Calculated properties

C on Ga's site with added H near the interface of Al2O3 on GaN(0001), 3.3 Å into the GaN from interface 1, the Ga face, (0001), of GaN against Al2O3; HSE06 hybrid DFT (remark: one site in one model; not checked against measurements); energy to release H into an interstitial site 5.1 Å into GaN, Fermi level at the GaN conduction-band minimum 2.93 eV